Calculated properties

Calculations on a neutral missing Fe atom (v<sub>Fe</sub>) in LaFe<sub>2</sub>Ga<sub>9</sub> (P6/mmm) (relative to the pure elements, supercell of 24 atoms) with SevenNet-l3i5 (machine-learned potential) yield an E<sub>f</sub> of 0.96 eV.
With DFT (LDA), we obtain for the (110) surface of Y<sub>2</sub>CoZn (P4/mmm) (thickness t = 9.6 Å) an electron work function of 3.51 eV.
Calculations on zinc-blende BP with DFT-HSE06 yield a theoretical E<sub>gap</sub> of 2.05 eV. Measurements on it find a band gap of 2.0 eV (298 K).
With DFT-HSE06, we obtain for Al replacing Nb (Al<sub>Nb</sub>) in zeta-Nb<sub>2</sub>O<sub>5</sub> (substituted fraction x = 1/8) a lattice parameter a of 12.67 Å, a lattice parameter b of 4.886 Å, a unit-cell parameter c of 5.544 Å, an average nearest-neighbor distance at the 6-coordinate dopant site of 1.915 Å and a volume change per atom of -0.967 %.
With HISS, we obtain for a two-dimensional (2D) nanosheet of CoSeBr (C2/m) (number of layers: 1) an ionisation energy of 6.89 eV.
Calculations on the (110) surface of MgY<sub>2</sub>Sc (P4mm) (thickness t = 12.4 Å) with HISS yield an electron work function of 3.14 eV.
With r²SCAN+D4, we obtain for the (100) surface of Ba<sub>2</sub>SrS<sub>3</sub> (Immm) (thickness t = 11.0 Å) an E<sub>vac</sub> − E<sub>CBM</sub> of 1.80 eV.
Calculations on a (10-10)-oriented film of Mg<sub>5</sub>Cu (~9 Å thick ({11-20} of the parent hexagonal lattice), outermost Mg replaced by Zn) with TM yield an electron work function of 4.14 eV.